First-principles data

Calculations on Cu4CdZnSn2S8 (P-42m) (+0.5% (001) biaxial strain) with PBEsol yield a volume of 20.2 Å^3/atom.